Q: What does DFT (PBEsol) give for Ge3C (P3m1)?
A: The Vickers hardness H<sub>V</sub> from an empirical formula is 7.440 GPa, the longitudinal sound velocity v<sub>l</sub> (polycrystalline) is 5.324 km s⁻¹, the S-wave velocity of the polycrystalline material is 2.959 km s⁻¹ and the Debye temperature (elastic) is 381.9 K.

Q: What does DFT (PBEsol) give for InGa5N4As2 (P1)?
A: The Vickers hardness H<sub>V</sub> from an empirical formula is 9.515 GPa, the longitudinal sound velocity v<sub>l</sub> (polycrystalline) is 5.803 km s⁻¹, the S-wave velocity of the polycrystalline material is 3.208 km s⁻¹ and the Debye temperature (elastic) is 430.3 K.

Task: estimate the DFT (PBEsol) result for Sn<sub>5</sub>GeSi<sub>3</sub>C<sub>3</sub> (Cm) (remark: doubtful: it relaxed to a cell whose proportions differ from the given one's by over 8%).
Answer: Vickers hardness H<sub>V</sub> from an empirical formula 6.872 GPa, longitudinal sound velocity v<sub>l</sub> (polycrystalline) 5.190 km s⁻¹, S-wave velocity of the polycrystalline material 2.915 km s⁻¹ and Debye temperature (elastic) 353.9 K

Q: What does DFT (PBEsol) give for Sn<sub>2</sub>Si<sub>3</sub>Ge<sub>3</sub> (Pm)?
A: The Vickers hardness H<sub>V</sub> from an empirical formula is 6.288 GPa, the longitudinal sound velocity v<sub>l</sub> (polycrystalline) is 5.146 km s⁻¹, the S-wave velocity of the polycrystalline material is 3.017 km s⁻¹ and the Debye temperature (elastic) is 342.9 K.

Q: What does HISS give for Ga2Al2As2PSb (P2)?
A: The Vickers hardness H<sub>V</sub> from an empirical formula is 7.226 GPa, the longitudinal sound velocity v<sub>l</sub> (polycrystalline) is 5.655 km s⁻¹, the S-wave velocity of the polycrystalline material is 3.295 km s⁻¹ and the Debye temperature (elastic) is 380.7 K.

Q: What does GFN1-xTB (tight binding) give for Al<sub>8</sub>P<sub>7</sub>As (F-43m)?
A: The Vickers hardness H<sub>V</sub> from an empirical formula is 5.534 GPa, the longitudinal sound velocity v<sub>l</sub> (polycrystalline) is 6.926 km s⁻¹, the S-wave velocity of the polycrystalline material is 3.863 km s⁻¹ and the Debye temperature (elastic) is 460.9 K.

Task: estimate the DFT (PBEsol) result for AlIn2GaPSb3 (Pm).
Answer: Vickers hardness H<sub>V</sub> from an empirical formula 3.536 GPa, longitudinal sound velocity v<sub>l</sub> (polycrystalline) 3.982 km s⁻¹, S-wave velocity of the polycrystalline material 2.140 km s⁻¹ and Debye temperature (elastic) 230.7 K

Q: What does PET-OMat-S (machine-learned potential) give for Sn5Si3 (P-43m)?
A: The Vickers hardness H<sub>V</sub> from an empirical formula is 4.607 GPa, the longitudinal sound velocity v<sub>l</sub> (polycrystalline) is 4.305 km s⁻¹, the S-wave velocity of the polycrystalline material is 2.553 km s⁻¹ and the Debye temperature (elastic) is 270.7 K.

Task: estimate the DFT (PBEsol) result for Ga<sub>2</sub>Al<sub>2</sub>In<sub>3</sub>P<sub>7</sub> (Imm2).
Answer: Vickers hardness H<sub>V</sub> from an empirical formula 6.136 GPa, longitudinal sound velocity v<sub>l</sub> (polycrystalline) 5.715 km s⁻¹, S-wave velocity of the polycrystalline material 3.182 km s⁻¹ and Debye temperature (elastic) 374.8 K